Calculated properties

r²SCAN gives TiNbSi4 (space group C2/m) a minimum distance between any two atoms of 2.351 Å.
PBEsol gives C4 Ge3 Si1 (space group No. 8) a minimum distance between any two atoms of 1.570 Å.
HSE06 gives magnesium beryllium selenide (MgBe2Se3) (space group No. 9) a minimum distance between any two atoms of 2.220 Å.
r²SCAN predicts that molybdenum antimonide (Mo2Sb3) (space group No. 12) has a minimum distance between any two atoms of 2.688 Å.
r²SCAN gives O'3-sodium nickelate a minimum distance between any two atoms of 1.900 Å.
r²SCAN gives gold cobalt sulfide (AuCoS2) (space group No. 13) a minimum distance between any two atoms of 2.221 Å.
r²SCAN gives Fe4Pt2Pd2Ni intermetallic (space group No. 12) a minimum distance between any two atoms of 2.575 Å.
PBEsol predicts that zirconium titanium molybdenum carbide (ZrTiMo2C4) (space group No. 12) has a minimum distance between any two atoms of 2.104 Å.
PBEsol predicts that Co2Pd3Ni4 intermetallic (space group No. 12) has a minimum distance between any two atoms of 2.431 Å.
r²SCAN predicts that lanthanum dititanate (space group No. 12) has a minimum distance between any two atoms of 1.814 Å.
HSE06 gives potassium zirconium fluoride (space group No. 15) a minimum distance between any two atoms of 2.044 Å.
r²SCAN gives hafnium tungsten carbide (HfW3C4) (space group No. 12) a minimum distance between any two atoms of 2.126 Å.
r²SCAN predicts that Fe1 P1 Se1 (space group No. 14) has a minimum distance between any two atoms of 2.287 Å.
r²SCAN predicts that C1 Fe2 Sc2 Sn2 (space group No. 12) has a minimum distance between any two atoms of 1.972 Å.
PBEsol gives In5Sn2Bi4 intermetallic (space group No. 10) a minimum distance between any two atoms of 3.075 Å.
r²SCAN gives Ir1 P1 Sb1 (space group No. 14) a minimum distance between any two atoms of 2.356 Å.
r²SCAN gives gold gallium telluride (Au2GaTe3) (space group No. 9) a minimum distance between any two atoms of 2.633 Å.
r²SCAN predicts that Mg2Zn3Al2 (space group C2/m) has a minimum distance between any two atoms of 2.757 Å.
r²SCAN predicts that RuRh2Co2Al5 intermetallic (space group No. 8) has a minimum distance between any two atoms of 2.461 Å.
PBEsol gives copper tin bismuth telluride (CuSnBiTe3) (space group No. 11) a minimum distance between any two atoms of 2.496 Å.
r²SCAN predicts that PdAu2Zn6 intermetallic (space group No. 12) has a minimum distance between any two atoms of 2.628 Å.
PBEsol predicts that a (11-20)-oriented surface of MnFeCoNi intermetallic (space group No. 156) (t_film = 3.7 Å) has a minimum distance between any two atoms of 2.284 Å.
HSE06 predicts that cadmium mercury zinc telluride (CdHgZn3Te5) (space group No. 8) has a minimum distance between any two atoms of 2.661 Å.
HSE06 predicts that Al3 As2 In1 P2 (space group No. 8) has a minimum distance between any two atoms of 2.361 Å.